Simulation summary

| compound | space group | case | method | remark | result |
|---|---|---|---|---|---|
| AgAlNiTi | F-43m | under an applied pressure of 8 GPa | HSE06 hybrid DFT | - | density of states within about 0.2 eV of the Fermi level 0.361 states/eV per atom; mean Fermi velocity 4.877 10⁵ m/s |
| CrFeMn2Zr2 | C2/m | - | DFT-LDA | doubtful | density of states within about 0.2 eV of the Fermi level 0.963 states/eV per atom; spin polarisation near the Fermi level 15.48 %; largest spin moment on one atom 1.488 μB |
| TaAgAl | P4/nmm | - | WC | - | density of states within about 0.2 eV of the Fermi level 0.486 states/eV per atom |
| AsW | P4/nmm | - | LAK | - | density of states within about 0.2 eV of the Fermi level 0.467 states/eV per atom; mean Fermi velocity 6.114 10⁵ m/s |
| CaRuNiO6 | P312 | on the lattice of BaRuNiO6 | HSE06 hybrid DFT | doubtful: the run may have ended in a false, metastable or unconverged electronic or spin state | density of states within about 0.2 eV of the Fermi level 0.181 states/eV per atom |
| IrCoCu2Al4 | Cmm2 | - | mBEEF | - | density of states within about 0.2 eV of the Fermi level 0.086 states/eV per atom |
| AgGa2PtTi2 | P-6m2 | - | r2SCAN+SOC | - | density of states within about 0.2 eV of the Fermi level 0.737 states/eV per atom |
| InPt5 | P-62m | - | DFT (PBEsol) | - | density of states within about 0.2 eV of the Fermi level 1.063 states/eV per atom; Drude plasma energy (mean over directions) 4.696 eV; Drude plasma energy (in the basal plane) 4.778 eV; Drude plasma energy (along c) 4.526 eV; resistivity times mean free path, ρλ (mean over directions) 10.04 10⁻¹⁶ Ω m²; resistivity times mean free path, ρλ (in the basal plane) 10.25 10⁻¹⁶ Ω m² |
| L11 AgPd | R-3m | - | HSE06 hybrid DFT | - | density of states within about 0.2 eV of the Fermi level 0.341 states/eV per atom; mean Fermi velocity 8.293 10⁵ m/s |
| AlMg2Ti | P4/mmm | at the lattice parameters of Mg2TiSn | AM05 | - | density of states within about 0.2 eV of the Fermi level 0.631 states/eV per atom; mean Fermi velocity 3.527 10⁵ m/s |
| MoNb3Ti4 | P4/mmm | - | MGGAC | - | density of states within about 0.2 eV of the Fermi level 1.712 states/eV per atom |
| AlAuInSc | Pmmm | at the lattice parameters of ScInGaAl | r2SCAN meta-GGA | - | density of states within about 0.2 eV of the Fermi level 0.402 states/eV per atom |
| C3Si3Sn2 | Pm | (100) biaxial strain, ε = +0.5% | v2-sregTM | - | density of states within about 0.2 eV of the Fermi level 0.185 states/eV per atom |
| BAl3N2As2 | P3m1 | - | DFT-LDA | - | density of states within about 0.2 eV of the Fermi level 0.299 states/eV per atom |
| Ni6In2C | Fm-3m | - | revTPSS | - | density of states within about 0.2 eV of the Fermi level 0.654 states/eV per atom |
| Lu4CS3 | I4/mmm | on the lattice of Sc4CS3 | r2SCAN+SOC | - | density of states within about 0.2 eV of the Fermi level 0.243 states/eV per atom |